formula	space group	system	functional	remark	result
Nb4Cu3	Cmmm	Mo on the Nb site (Mo_Nb) (15-fold site), substituted fraction x = 1/16	r2SCAN	-	N(E) within ~0.4 eV of EF 0.845 states/eV per atom
Ag2Cu4O7F	P1	pair in the middle configuration	HSE06	-	N(E) within ~0.4 eV of EF 0.225 states/eV per atom
inverse perovskite Sc3InN	-	C on the N site (C_N), substituted fraction x = 1/8	PBEsol	-	N(E) within ~0.4 eV of EF 0.430 states/eV per atom
Mg5LaAg4	P4/mmm	neutral missing Ag atom (v_Ag) (site 1 of 2), 40-atom supercell	r2SCAN	-	N(E) within ~0.4 eV of EF 0.437 states/eV per atom
Rh8Cu	I4/mmm	-	HSEsol	-	computed band gap 0.00 eV
ordered Sn0.125Ge0.75Si0.125	Cm	-	r2SCAN	-	unit cell dimension a 7.055 Å; lattice constant b 4.069 Å; length of lattice vector c 26.75 Å
Cu2MoWO7	P-1	-	PBEsol	doubtful	conduction-band effective mass 2.32 m₀
Fe3Pt	P6_3/mmc	-	PBEsol	-	unit cell dimension a 5.181 Å; length of lattice vector c 8.517 Å; ρ_calc 12.16 g/cm3; average nearest-neighbour interatomic distance 2.566 Å; minimum distance between any two atoms 2.525 Å
MgMo2Si2	P4/mbm	neutral O interstitial defect (O_i), 30-atom supercell	LAK	-	N(E) within ~0.4 eV of EF 0.244 states/eV per atom
Ca5Ge3H	Fmmm	Si on the Ge site (Si_Ge) (9-fold site), substituted fraction x = 1/12	vdW-DF2	doubtful: it includes the strain energy of another functional's geometry	energy of substitution 0.39 eV
Na4AgI5	R-3m	(11-20) surface plane, film 8.9 angstroms in thickness	r2SCAN+rVV10	-	E_vac − E_CBM 2.36 eV
LiZrRhSn	F-43m	(1 1 0) surface plane, film 9.0 angstroms in thickness	r2SCAN+rVV10	-	E_vac − E_CBM 3.20 eV
MgY4Te5	I4/m	-	HSE06	-	N(E) within ~0.4 eV of EF 0.509 states/eV per atom
Y2Pd2Ga3	C2/m	-	LDA	-	N(E) within ~0.4 eV of EF 0.585 states/eV per atom
Sr2TaNbN2O4	I4	-	MACE-MPA-0+D3(BJ) (machine-learned potential)	-	atomic volume 13.3 Å³/atom
Zn4HfSn3O12	P-1	-	PBEsol	-	conduction-band effective mass 0.22 m₀
PtAg3HgCu3	Pmmm	-	r2SCAN-L	doubtful: it includes the strain energy of another functional's geometry	ΔE_mix vs. Pmmm PtHg4Cu3 and Pmmm PtAg4Cu3 -9.344 meV/atom
LaAuZn2	Cmcm	(0 0 1) surface plane, film 6.8 angstroms in thickness	r2SCAN	-	N(E) within ~0.2 eV of EF 0.526 states/eV per atom
HfTi2Al4	I4/mmm	In on the Al site (In_Al), substituted fraction x = 1/16	r2SCAN	-	energy of substitution 0.60 eV
Ca2ScOsO6	P21/c	(010) surface, 5.6 Å film	HSE06	not the ground state	computed band gap 2.42 eV
BaPt3As	Cmcm	-	HSE06	-	N(E) within ~0.2 eV of EF 0.390 states/eV per atom
V6WO12	R-3	-	r2SCAN	-	net magnetic moment μ 0.63 μB per atom
Nb3S	C2	Zr on the Nb site (Zr_Nb) (4-fold site), substituted fraction x = 1/24	PBEsol	-	energy of substitution -0.42 eV
Ba2MgAu	-	thin film exposing the (110) face, thickness ≈ 8 Å, indices referred to the ordered cell, Cu substituted for the outermost Au	r2SCAN	-	N(E) within ~0.2 eV of EF 1.071 states/eV per atom